{"formula": "Fe3Ir", "sg": "R-3m", "case": "neutral vacant Fe site (VFe), supercell size: 32 atoms, chemical potential limit: Fe-rich", "xc": "MACE-MPA-0 (machine-learned potential)", "defect formation energy [eV]": 1.76}
{"formula": "InPt3", "sg": "C2/m", "case": "neutral interstitial H (H_i), supercell size: 32 atoms, chemical potential limit: In-rich", "xc": "HSE06", "remark": "doubtful: it includes the strain energy of another functional's geometry", "defect formation energy [eV]": 0.12}
{"formula": "AgAl3Ba2Zn4", "sg": "P-4m2", "case": "neutral vacant Ag site (VAg), 40-site supercell, all Δμ = 0 relative to the elemental phases", "xc": "PET-MAD-S 1.6 (machine-learned potential)", "defect formation energy [eV]": 0.76}
{"formula": "SnAl2O4", "sg": "Ama2", "case": "neutral Sn vacancy, 42-atom cell, from the pure elements", "xc": "PBEsol", "defect formation energy [eV]": 4.28}
{"formula": "AlAs2In6Sb5", "sg": "Cm", "case": "neutral vacant In site (VIn) (site 4 of 6), 42-site supercell, all Δμ = 0 relative to the elemental phases", "xc": "PBEsol", "defect formation energy [eV]": 2.07}
{"formula": "Ca2CoPtN", "sg": "P4/mmm", "case": "neutral N vacancy, 30-atom cell, from the pure elements", "xc": "r²SCAN+rVV10", "remark": "doubtful: it includes the strain energy of another functional's geometry", "defect formation energy [eV]": 3.30}
{"formula": "As5Ga4In4P3", "sg": "P3m1", "case": "neutral In-on-As antisite (InAs) (site 3 of 5), 48-site supercell, all Δμ = 0 relative to the elemental phases", "xc": "MACE-MPA-0 (machine-learned potential)", "defect formation energy [eV]": 1.78}
{"formula": "MgZn5S5Se", "sg": "Cm", "case": "neutral S vacancy (site 4 of 5), 36-atom cell, from the pure elements", "xc": "LDA", "remark": "doubtful: it includes the strain energy of another functional's geometry", "defect formation energy [eV]": 4.38}